InGaZnO<sub>4</sub> quenched into the amorphous state at 270 K ps⁻¹, In atom (bonded to 5 O; 2.60 Å from the defect) at an O vacancy (charge +2; the missing O was bonded to 2 In and 2 Zn; nearest metals Zn at 1.6 Å, Zn at 1.9 Å, In at 2.5 Å, In at 2.6 Å and Ga at 3.0 Å)
functional: r2SCAN
remark: such values missed their lab check, which had only other elements; a learned potential made the glass; includes a lasting rearrangement of the glass
¹¹⁵In quadrupolar coupling constant C_Q: 240 MHz
quadrupolar asymmetry: 0.78